First-principles data

## monoclinic Sr3Ga2P4 (space group C2/c), bands: hse06, direction: slowest, kelvin: 600, field: 100, length: 50
ensemble Monte Carlo (on r²SCAN's valleys corrected by HSE06) results
remark: with couplings borrowed from higher states
drift velocity of electrons at 100 kV/cm and 600 K, in the slowest direction: 0.09 10⁷ cm/s
mean energy of electrons at 100 kV/cm and 600 K, in the slowest direction: 0.139 eV
mean velocity of electrons over their first 50 nm at 100 kV/cm and 600 K, in the slowest direction: 0.09 10⁷ cm/s
electron mobility along the field by Monte Carlo at 600 K, in the slowest direction: 10 cm²/(V s)